3C-silicon carbide, point defect Au_Si, spin state with total moment 1 μB for defect charge +2 and 2 μB for defect charge +1 | HSE06 hybrid DFT (remark: such barriers missed their lab check, and real ones can be far lower) | hole capture barrier E_b (classical, CCD, initial charge state q = +1): 0.01 eV | Marcus activation energy for hole capture by the defect in charge state +1: 0.02 eV
zinc-blende gallium(III) arsenide, S_As–V_Ga center, spin state with total moment 1 μB for defect charge -1 and 0 μB for defect charge -2 | r2SCAN meta-GGA (remark: such barriers missed their lab check, and real ones can be far lower) | electron capture barrier E_b (classical, CCD, initial charge state q = -1): 0.35 eV | Marcus barrier for conduction-band electron capture by the -1 charge state: 0.60 eV | Marcus activation energy for hole capture by the defect in charge state -2: 0.16 eV
HfZrO4 (Pc), Ti on Hf's site, net spin 1 μB at charge -1 and 2 μB at charge -2 | DD-r2SCAN (remark: from an extrapolated curve; such barriers missed their lab check, and real ones can be far lower) | electron capture barrier E_b (classical, CCD, initial charge state q = -1): 0.00 eV
diamond cubic Si (Fd-3m), interstitial F next to interstitial O, net spin 0 μB at charge +1 and 1 μB at charge 0 | HSE06 hybrid DFT (remark: one charge is never the lowest (negative U); such barriers missed their lab check, and real ones can be far lower) | hole capture barrier E_b (classical, CCD, initial charge state q = 0): 0.41 eV
α-aluminum oxide, Ge_Al–V_O center, spin state with total moment 1 μB for defect charge -2 and 0 μB for defect charge -3 | HISS (remark: the same atoms are lower as another defect; a lower electronic state was found; such barriers missed their lab check, and real ones can be far lower) | electron capture barrier E_b (classical, CCD, initial charge state q = -2): 0.01 eV | Marcus barrier for conduction-band electron capture by the -2 charge state: 0.01 eV
beta-silicon nitride, O_N–V_N center, N sites: CN = 3 to Si, d_avg = 1.73 Å, and CN = 3 to Si, d_avg = 1.74 Å, M = 0 μB (q = +2), 1 μB (q = +1), metastable at q = +2 | HSE06 hybrid DFT (remark: one charge is never the lowest (negative U); the pair isn't bound at some charges; from an extrapolated curve; such barriers missed their lab check, and real ones can be far lower) | electron capture barrier E_b (classical, CCD, initial charge state q = +2): 1.75 eV
bixbyite In2O3 (Ia-3), N on O's site next to a vacancy of In, on the In site with 6 O neighbours at a mean 2.19 Å, net spin 1 μB at charge +1 and 2 μB at charge 0, in a metastable form at charge +1 | r2SCAN meta-GGA (remark: one charge is never the lowest (negative U); the host also self-traps holes; from an extrapolated curve; such barriers missed their lab check, and real ones can be far lower) | hole capture barrier E_b (classical, CCD, initial charge state q = 0): 0.01 eV | Marcus activation energy for hole capture by the defect in charge state 0: 0.00 eV
HfO2 (Pca21), C on O's site, on the O site with 3 Hf neighbours at a mean 2.10 Å, net spin 1 μB at charge +1 and 0 μB at charge 0, in a metastable form at charge +1 | r2SCAN meta-GGA (remark: such barriers missed their lab check, and real ones can be far lower) | electron capture barrier E_b (classical, CCD, initial charge state q = +1): 0.80 eV | Marcus barrier for conduction-band electron capture by the +1 charge state: 0.57 eV | Marcus activation energy for hole capture by the defect in charge state 0: 0.32 eV
wurtzite AlN (P63mc), C on Al's site, net spin 1 μB at charge +2 and 0 μB at charge +1 | r2SCAN meta-GGA (remark: one vibration describes it poorly; one charge would lose its carrier to a band; such barriers missed their lab check, and real ones can be far lower) | hole capture barrier E_b (classical, CCD, initial charge state q = +1): 0.65 eV
wurtzite zinc(II) oxide (P6₃mc), Ag_Zn–V_Zn center, spin state with total moment 1 μB for defect charge 0 and 0 μB for defect charge -1 | HISS (remark: a lower electronic state was found; such barriers missed their lab check, and real ones can be far lower) | electron capture barrier E_b (classical, CCD, initial charge state q = 0): 0.29 eV | Marcus barrier for conduction-band electron capture by the 0 charge state: 0.36 eV | Marcus activation energy for hole capture by the defect in charge state -1: 0.01 eV
wurtzite gallium(III) nitride, Mn_Ga–Hᵢ center, spin state with total moment 3 μB for defect charge +2 and 4 μB for defect charge +1 | HISS (remark: the pair isn't bound at some charges; the carrier changes its orbital on the way; such barriers missed their lab check, and real ones can be far lower) | hole capture barrier E_b (classical, CCD, initial charge state q = +1): 0.08 eV | Marcus activation energy for hole capture by the defect in charge state +1: 0.09 eV
diamond-cubic germanium (Fd3̄m), C_Ge–N_Ge center, spin state with total moment 1 μB for defect charge 0 and 0 μB for defect charge -1 | DD-r2SCAN (remark: from an extrapolated curve; such barriers missed their lab check, and real ones can be far lower) | hole capture barrier E_b (classical, CCD, initial charge state q = -1): 0.12 eV